Calculations on a Cd substitutional on Al in YbAl$_2$ [Fd$\bar{3}$m] (1/16 substitution) with DFT-LDA yield a DOS within ~0.4 eV of E$_F$ of 0.481 states/eV per atom.
With DFT (PBEsol), we obtain for Cs$_2$SrPb$_2$Se$_4$ [C2/m] an aggregate shear-wave velocity V$_S$ of 1.297 km/s and an elastic-constant Debye temperature T$_D$ of 131.3 K.